Calculated properties

1. Hf₃Bi [Pm-3n, No. 223]: r2SCAN+rVV10 ΔE_f -0.1 eV/atom
2. Sr₂CaPt₃Si₆ [C2/m, No. 12]: HSE06 DOS near E_F (about ±0.4 eV) 0.239 states/eV per atom